Calculated properties

DFT-HSE06 predicts that cubic RhFeReGe (F-43m) (remark: doubtful) has a softest optical mode frequency at q = 0 (negative if unstable) of 125.5 cm-1. DFT-PBEsol gives rhombohedral OsLiAs2O6 (R3) a largest on-site spin moment of 1.940 Bohr magnetons. DFT-PBEsol predicts that tetragonal GaMnHf4 (P4/mcc) has a near-Fermi-level density of states (DOS, window half-width ≈ 0.4 eV) of 1.200 states/eV per atom. PET-OMAD-S (machine-learned potential) predicts that orthorhombic Ga5Ir2Ba (Immm) has a softest optical mode frequency at q = 0 (negative if unstable) of -49.59 cm-1. optPBE-vdW predicts that triclinic C7H6FN3O4S2 (P1) (+2.4% (001) biaxial strain, out-of-plane dimension fixed) has a calculated E_gap of 3.5 eV. DFT-r2SCAN predicts that Ba3Bi2S7 (I4/mmm) has an E_form of -1.2 eV atom⁻¹. DFT-r2SCAN predicts that NbRu3 (I4/mmm) (-1.2% uniaxial strain along [001]) has a lattice parameter a of 3.877 Å, a c of 7.738 Å, a ρ of 11.31 g/cm^3, an average nearest-neighbour interatomic distance of 2.739 Å, a shortest Nb nearest-neighbour distance of 2.739 Å and a largest Nb–ligand distance in the first coordination shell of 2.741 Å. WC gives triclinic Ti4CaSrO10 (P1) (under biaxial strain of -1% in the (100) plane) (remark: doubtful) a hole effective mass (harmonic mean over directions) of 4.126 m₀.